Pb2Pa2O7 [Cmmm] by r²SCAN -> mean Bader charge on lead atoms 1.40 e, mean Bader charge on protactinium atoms 2.96 e, mean Bader charge on oxygen atoms -1.25 e
K2CaThSe4 [P2/m, No. 10] by r2SCAN+rVV10 -> mh* (∥ b) 1.1 m_0, effective hole mass along a direction tilted 16° from the normal to the b–c plane 1.2 m_0, hole effective mass at 16° from the c axis 4.4 m_0
TaWTe4 [Cm, No. 8] by r2SCAN+rVV10 -> mean Bader charge on tantalum atoms 1.21 e, mean Bader charge on tungsten atoms 0.54 e, mean Bader charge on tellurium atoms -0.44 e
K3SeBrF6 [P4/mbm, No. 127] by r²SCAN -> electron effective mass 2.80 m_0